[HSE06] 3C-carborundum, silicon-site magnesium, 3C polytype, charge -1, spin 1/2, about C3v symmetry, nucleus: Si with 4 C at 1.88 to 1.89 Å, 4.59 Å from the atom with the most spin, mean of 3 alike (remark: the isotropic part lacks core polarization): smallest-magnitude principal value of the ²⁹Si hyperfine tensor = -0.85 MHz, intermediate-magnitude principal value of the ²⁹Si hyperfine tensor = -1.12 MHz, ²⁹Si HF tensor principal value A_ii (largest in magnitude) = -4.90 MHz